Simulation summary

[transition-state theory on r2SCAN+rVV10] OH-terminated amorphous SiO₂ (4.1 OH nm⁻²), reaction O-H* + SiH4 → O-SiH3* + H2, 1.45 nm² supercell, gas pressure 10 Pa (remark: not checked against measurements; one patch of a glass that a learned potential made; the slab has a lower form): log10(ν_des / s⁻¹) of the gaseous product at 250 °C = 11.8, log10 of the desorption rate constant of the gaseous product in s⁻¹ at 250 °C = 12.4